Calculated properties

Within r²SCAN on r²SCAN+rVV10 geometries, a Ga atom (bonded to 3 Cl, and to O of the surface) of intact adsorbed GaCl3 on Ir(111) slab with a p(2×2) array of O adatoms in threefold fcc positions (¼ monolayer) (0.98 nm⁻² coverage) (remark: at best metastable, as a reacted form is lower) is found to have a Bader atomic charge q(Ga) in the electronic ground state of 1.66 e, a Bader charge of Ga with the core hole (hole charge included) of 1.89 e and an adsorbate's uptake of Bader electrons in response to core ionisation (overstates the charge transfer) of 0.56.
Within PBEsol on HSE06 geometries, the (In_Si + Se_Si) complex in diamond cubic silicon in Fd-3m (spin-1/2 defect with charge 0 in a roughly C_3v configuration) (remark: probably depends on the cell's size) is found to have a net spin magnetization summed over all In sites of 0.02 electrons, a net spin magnetization summed over all Se sites of 0.04 electrons and a net spin magnetization summed over all Si sites of 0.94 electrons.
Within harmonic transition-state theory on r²SCAN+rVV10//rev-vdW-DF2, the reaction MoH2Cp2* → MoH2(cyclo[CCHCHCHCH])(Cp)* + H* on Mo(110) (remark: the same calculation in rev-vdW-DF2 missed its lab check on barriers; an adsorbate's ring lies on the surface, and has nearly left its metal; it probably has a faster way to split) is found to have a lg(k_fwd/s⁻¹) at 200 °C of 4.1, a lg(k_fwd/s⁻¹) at 300 °C of 5.7, a lg(k_fwd/s⁻¹) at 400 °C of 6.8 and a log10 of the reverse rate coefficient in s⁻¹ per surface site at 300 °C, for unit coverages of the reacting species of -2.3.
An N atom (bonded to 6 Ti at 2.05 to 2.20 Å; bonded to the added Ti; in the electrode's outer plane) at Ti on Hf's site (2.1 Å into the amorphous HfO2 from the electrode's outer plane) in a stack of amorphous HfO2 between TiN(001) electrodes was studied in PBEsol ΔSCF on r²SCAN geometries (remark: atoms' shifts narrowly missed their lab check; one small model of the interface; the stack has a lower, rebuilt form), where its N 1s core-level shift relative to the same atom in the defect-free structure equals 0.13 eV, its N 1s initial-state shift referenced to the same atom without the defect equals 0.17 eV and its core-hole screening contribution to the N 1s shift with respect to the same atom in the absence of the defect equals -0.04 eV.
The (La_Hf + Zr_Hf) complex in monoclinic hafnium oxide (charge +2, spin 3/2, about C1 symmetry, nucleus: La with 7 O at 2.34 to 2.42 Å, part of the defect, 4.31 Å from the atom with the most spin) was studied in PBEsol on HSE06 geometries, where its N↑ − N↓ in the atom's Voronoi cell equals 0.048 electrons.
Ge/Sn co-doped tetragonal ZrO2 (P42/nmc) with 6.25% Ge and 6.25% Sn on the cation sites (fully relaxed Zr28Ge2Sn2O64 supercell, one special quasi-random structure) was studied in HSE06 on r²SCAN+rVV10 geometries (remark: not checked against measurements), where its computed bandgap energy (counting any defect levels) equals 5.19 eV.
Within HSE06 hybrid DFT, the (B_Ga + Fe_Ga) complex in hexagonal gallium nitride (charge +1, spin 3, about C1 symmetry, nucleus: Fe with 4 N at 1.94 to 2.06 Å, part of the defect and with the most spin) (remark: a state with opposed spins is lower; not HSE06's ground state) is found to have a N↑ − N↓ in the atom's Voronoi cell of 4.147 electrons, an atomic s spin population ρ_s (PAW sphere) of 0.018 electrons, a p contribution to the site's PAW-sphere spin magnetisation of 0.088 electrons and an atomic d spin population ρ_d (PAW sphere) of 3.945 electrons.
An O atom (neighbours Ga at 1.83 Å (which has 4 O), Zn at 2.13 Å (6 O), In at 2.23 Å (5 O), In at 2.29 Å (6 O)) in amorphous InGaZnO_x (In/Ga/Zn molar ratio 3/2/1) (sample 5, generated by quenching, no defect introduced, smeared by 1 eV, energy axis anchored to the peak position measured for ZnO) was studied in r²SCAN with a full core hole (remark: not checked against measurements; a learned potential made the glass), where its O K-edge XANES peak height (absolute cross section, peak 1 of 3) equals 0.89 Mb, its cross section at the 2nd of 3 maxima in the O K-edge NEXAFS equals 0.99 Mb and its absolute height of the 3rd of 3 oxygen K-edge absorption peaks equals 0.96 Mb.
The reaction GeH3* → GeH* + H2(g) (elimination from an adsorbed fragment; the group's H leaves with one of its own H atoms) at two bonded surface atoms (Ge-GeH3 and Ge-H) on otherwise H-covered Ge(110) (1.36 nm² cell) was studied in transition-state theory on RPBE//r²SCAN+rVV10 (remark: not checked against measurements; a higher saddle may lie on the way; a lower path may exist; the surface rearranged as it relaxed), where its log₁₀ of the first-order rate constant for barrier crossing at 300 °C, in s⁻¹ equals 0.0, its log₁₀ of the first-order rate constant for barrier crossing at 400 °C, in s⁻¹ equals 2.0 and its log₁₀ of the first-order rate constant for barrier crossing at 500 °C, in s⁻¹ equals 3.5.
CH3 adsorbate on D0₂₃-type ZrAl3(110), Al termination was studied in optB88-vdW//rev-vdW-DF2 (remark: the same calculation in rev-vdW-DF2 missed its lab check), where its ΔE_ads (negative for stable adsorption) equals -2.19 eV and its E_form using CH4 gas and H2 gas as references equals 0.22 eV.
Within r²SCAN+rVV10, polar orthorhombic (Pca21) Hf0.5Zr0.5O2 with Sr on 3.12% of the cation sites and Ta on 6.25% of the cation sites (stress-free, one quasi-random Zr15Hf14Ta2SrO64 cell, uniform polarization reversal with the polar and spacer layers swapping roles) (remark: not checked against measurements) is found to have a transition-state energy for polarization switching, relative to the initial polar state of 55.7 meV per formula unit, a ΔE between final and initial polarization states, E_final − E_initial, with dopants kept on their original sites of 0.4 meV per formula unit and a P_s along c (ΔP/2) of 53.8 μC/cm².
The (La_Zr + Ta_Zr) complex in monoclinic zirconia (charge -1, spin 1/2, about C1 symmetry, nucleus: La with 7 O at 2.27 to 2.46 Å, part of the defect, 3.38 Å from the atom with the most spin) was studied in PBEsol on HSE06 geometries, where its N↑ − N↓ in the atom's Voronoi cell equals 0.004 electrons.
Within rev-vdW-DF2, the decomposition of surface-bound BH2 to surface-bound BH and hydrogen adatom on Rh(100) (remark: not checked against measurements) is found to have a ΔE of reaction with adsorbates at infinite separation of -0.21 eV.
Within HSE06 ΔSCF on r²SCAN geometries, an O atom (of a hydroxyl; neighbours In at 2.12 Å (which has 6 O), In at 2.12 Å (6 O); H at 0.966 Å; 0.97 Å from the defect) at interstitial H (charge +1; as a hydroxyl; nearest metals In at 2.5 Å, In at 2.5 Å, Ga at 2.5 Å, Ga at 2.5 Å and In at 2.9 Å) in amorphous InGaZnO_x (In/Ga/Zn molar ratio 2/1/1) (remark: a learned potential made the glass; without the cell's charged background, about 0.2 eV higher per unit of positive charge) is found to have an oxygen 1s core-level binding energy minus its mean value in the film without defects of 1.70 eV.
The removal of one surface atom as Nb(g) on bare Nb(110) following hydrogen adsorption, 3.3 × 10¹⁴ cm⁻² H added (A = 0.92 nm² per surface cell) was studied in rev-vdW-DF2//r²SCAN+rVV10 (remark: not checked against measurements; an upper bound), where its E_removal (easiest site found, any ligands from the surface) equals 8.67 eV.
Within HSE06 on r²SCAN geometries, an In atom (with a share of the trapped electrons; neighbours O at 2.09, 2.23, 2.31 and 2.49 Å; nearest metal Ga at 3.34 Å; 3.39 Å from the defect) at interstitial H (charge -1; as a hydroxyl; nearest metals Ga at 2.6 Å, In at 2.7 Å, In at 2.7 Å, In at 2.8 Å and Ga at 3.0 Å) in amorphous In-Ga oxide (In:Ga = 2:1) (remark: such values missed their lab check, which had only other elements; a learned potential made the glass; it may ionize in a larger cell; metals trap two of the electrons, and in HSE06 such forms are almost never as stable as charge +1; the sign means little, as η is near 1) is found to have a ¹¹⁵In NMR quadrupolar coupling parameter C_Q of 230 MHz and an electric-field-gradient (EFG) asymmetry η of 1.